{"compound": "the reaction Ru(CH3)Cp(CO)2* + H* → Ru(CH3)(CO)2* + CpH* on Ru(0001)", "method": "optB88-vdW//rev-vdW-DF2", "remark": "the same calculation in rev-vdW-DF2 missed its lab check; only an estimate, as no saddle converged", "E_a relative to separately adsorbed reactants [eV]": 0.96}